Calculated properties

When a two-dimensional crystal of Bi4Sb2Te4S5 is calculated with vdW-DF-C09 (remark: doubtful: it includes the strain energy of another functional's geometry), the formation enthalpy is -0.23 eV atom⁻¹.
When Al2AsPO8 (space group I-4) is calculated with PBEsol, the formation enthalpy is -2.38 eV atom⁻¹.